First-principles data

| compound | symmetry | system | theory | lattice parameter along the a axis [angstrom] | b-axis length [angstrom] | unit-cell parameter c [angstrom] | theoretical density [g/cm3] | mean nearest-neighbour (NN) spacing [angstrom] | minimum first-shell distance around Lu [angstrom] |
|---|---|---|---|---|---|---|---|---|---|
| Lu<sub>2</sub>OS<sub>2</sub> | P2<sub>1</sub>/c | under 5 GPa pressure | r2SCAN meta-GGA | 7.983 | 6.679 | 6.649 | 8.185 | 2.373 | 2.175 |